Calculated properties

r2SCAN+rVV10 predicts that BuOH adsorbed on Co(0001), with a full layer of H in fcc hollows (not dissociated, surface concentration 1.19E14 cm-2) has a shortest adsorbate-surface H(ads)···Co(surf) contact (non-bonded) of 2.93 angstrom.